DFT results

Formula; Symmetry; Functional; Result
TaMoGa; I4mm; r²SCAN; "imaginary part of the interband dielectric function at 3 eV 22; imaginary part of the interband dielectric function at 5 eV 14"
Fe2CoInN; P4/mmm; r²SCAN; "imaginary part of the interband dielectric function at 3 eV 14; imaginary part of the interband dielectric function at 5 eV 10"
Pt5GaP; P4/mmm; r²SCAN; "imaginary part of the interband dielectric function at 3 eV 16; imaginary part of the interband dielectric function at 5 eV 7.5"
Zr3C2S; P63/mmc; r²SCAN; "imaginary part of the interband dielectric function at 3 eV 5.9; imaginary part of the interband dielectric function at 5 eV 9.1"
SrMgPdZn2; Imm2; r²SCAN; "imaginary part of the interband dielectric function at 3 eV 5.0; imaginary part of the interband dielectric function at 5 eV 2.8"
LaAgC; C2/m; r²SCAN; "imaginary part of the interband dielectric function at 0.5 eV 47; imaginary part of the interband dielectric function at 0.75 eV 34; imaginary part of the interband dielectric function at 1 eV 23; imaginary part of the interband dielectric function at 1.25 eV 16; imaginary part of the interband dielectric function at 1.5 eV 15; imaginary part of the interband dielectric function at 2 eV 12"
Ta2MoS6; C2/m; r2SCAN+rVV10; "imaginary part of the interband dielectric function at 0.5 eV 9.9; imaginary part of the interband dielectric function at 0.75 eV 5.7; imaginary part of the interband dielectric function at 1 eV 6.9; imaginary part of the interband dielectric function at 1.25 eV 6.8; imaginary part of the interband dielectric function at 1.5 eV 6.3; imaginary part of the interband dielectric function at 2 eV 8.4"
TaW2Mo; Immm; r²SCAN; "imaginary part of the interband dielectric function at 3 eV 21; imaginary part of the interband dielectric function at 5 eV 20"
MgVGe; P4/nmm; r²SCAN; "imaginary part of the interband dielectric function at 0.5 eV 20; imaginary part of the interband dielectric function at 0.75 eV 26; imaginary part of the interband dielectric function at 1 eV 23; imaginary part of the interband dielectric function at 1.25 eV 23; imaginary part of the interband dielectric function at 1.5 eV 21; imaginary part of the interband dielectric function at 2 eV 18"
Sr3Pt4Sb4; Immm; r2SCAN+rVV10; "imaginary part of the interband dielectric function at 0.5 eV 40; imaginary part of the interband dielectric function at 0.75 eV 29; imaginary part of the interband dielectric function at 1 eV 28; imaginary part of the interband dielectric function at 1.25 eV 27; imaginary part of the interband dielectric function at 1.5 eV 21; imaginary part of the interband dielectric function at 2 eV 12"
Ca2Y3Pt2; C2/m; r²SCAN; "imaginary part of the interband dielectric function at 0.5 eV 63; imaginary part of the interband dielectric function at 0.75 eV 46; imaginary part of the interband dielectric function at 1 eV 34; imaginary part of the interband dielectric function at 1.25 eV 24; imaginary part of the interband dielectric function at 1.5 eV 21; imaginary part of the interband dielectric function at 2 eV 14"
TaNiP; Pnma; r²SCAN; "imaginary part of the interband dielectric function at 3 eV 17; imaginary part of the interband dielectric function at 5 eV 11"